Within r2SCAN meta-GGA, CaLaAl2Si2 (space group P-3m1) is found to have a minimum aluminum–silicon bond distance d_min of 2.43 Å, a minimum calcium–silicon bond distance d_min of 3.23 Å and a minimum lanthanum–aluminum bond distance d_min of 3.30 Å. Within r2SCAN meta-GGA, AgZnF3 (space group R-3) is found to have a minimum zinc–fluorine bond distance d_min of 2.01 Å and a minimum silver–fluorine bond distance d_min of 2.39 Å. Within r2SCAN meta-GGA, TaNiIr (space group P63/mmc) is found to have a minimum tantalum–nickel bond distance d_min of 2.45 Å and a minimum Ir–Ir interatomic distance of 2.68 Å. TlPb2BrF4 (space group P4/mmm) was studied in r2SCAN meta-GGA, where its minimum lead–fluorine bond distance d_min equals 2.36 Å, its minimum thallium–fluorine bond distance d_min equals 2.83 Å and its minimum lead–bromine bond distance d_min equals 3.52 Å.